Calculated properties

Within r2SCAN ΔSCF on r2SCAN+rVV10 geometries, a C atom (in C5H9N2, which has no bond to the surface; bonded to 3 H and N; one of 2 alike) of reacted 1,3-dimethylimidazol-2-ylidene (turned into C5H9N2 (with H from the slab, with no bond to the surface)) on hydroxylated α-cristobalite SiO2(101) (single silanols, 4.9 OH/nm²) (surface concentration Γ = 0.61 nm⁻²) (remark: not checked against measurements; other products may be lower) is found to have a core-level C 1s binding-energy shift (relative to C bonded to 3 H and N in gaseous IMe) of 0.71 eV, an initial-state part of the C 1s shift (relative to C bonded to 3 H and N in gaseous IMe) of 1.43 eV and a final-state (screening) part of the C 1s shift (relative to C bonded to 3 H and N in gaseous IMe) of -0.72 eV.